Cl-modified TiN(100) (8.4 Cl nm⁻² added to the bare surface), recoil ejection of TiCl from the surface, kick along the outward normal to the group TiCl as a whole, which has 5 Ti-N bonds to the surface and whose Ti lies 2.21 Å below the highest atom, 0.71 nm² cell at 0 K, one trajectory after a recoil of 10.87 eV
functional: r²SCAN molecular dynamics
surface-normal KE of TiCl at 224.99 fs: 1.11 eV